DFT results

Compound & Space group & Case & Method & Remark & Result \\
\hline
rhombohedral Zr$_4$MoN$_5$ & R$\bar{3}$m, rhombohedral & - & MACE-MPA-0 (machine-learned potential) & - & bulk modulus B 238 GPa \\
orthorhombic Na$_2$H$_2$PCl & Amm2, orthorhombic & - & PBE+D3(BJ) & - & formation energy per atom -0.6 eV/atom \\
rhombohedral ordered Mg$_{0.75}$Zn$_{0.25}$O & R$\bar{3}$m, rhombohedral & -1% uniaxial strain along [11-20] & MACE-MPA-0 (machine-learned potential) & - & lowest Γ-point phonon frequency excluding acoustic modes (imaginary reported as negative) 111.7 cm⁻¹ \\
cubic Mn$_{15}$Co & Pm$\bar{3}$m, cubic & - & PBEsol & - & formation energy per atom 0.1 eV/atom \\
orthorhombic HfZr$_2$SiO$_8$ & Cmm2, orthorhombic & - & PBE & without LO-TO splitting & maximum zone-center phonon frequency (no LO-TO splitting) 790 cm⁻¹ \\
tetragonal Mn$_4$CoB$_2$Si & I4/mcm, tetragonal & - & PBE & - & lattice parameter a 5.567 angstrom; lattice parameter c 10.39 angstrom \\
rhombohedral ordered Nb$_{0.75}$Ta$_{0.25}$C & R$\bar{3}$m, rhombohedral & - & PET-OMat-S (machine-learned potential) & - & bulk modulus B 292 GPa \\
K3W4O12 & Im-3m & -2% uniaxial strain along [001] & PBEsol & - & electronic DOS in a window of about ±0.4 eV centered on the Fermi energy 0.170 states/eV per atom; strain energy 8.245 meV atom⁻¹; σ (uniaxial, tension positive) -11.10 GPa \\
In2GaAs2P5 & R3m & - & r2SCAN & - & formation energy per atom -0.1 eV/atom \\
monoclinic ordered Cd$_{0.5}$Zn$_{0.5}$Te & Cm, monoclinic & +3% biaxial strain in the (001) plane & r2SCAN & doubtful & strain energy 10.56 meV atom⁻¹ \\
monoclinic HfZr$_4$NbN$_6$ & Cm, monoclinic & - & PET-MAD-S 1.6 (machine-learned potential) & - & mean atomic volume 12 A^3/atom \\
hexagonal ordered Hf$_{0.5}$Zr$_{0.5}$ & P$\bar{6}$m2, hexagonal & - & PBEsol & - & lowest Γ-point phonon frequency excluding acoustic modes (imaginary reported as negative) 80.56 cm⁻¹ \\